Crystal & Space group & Theory & Magnetization M [μB per atom] \\
\hline
PdZrTe$_2$ & #166 & r²SCAN & 0.00 \\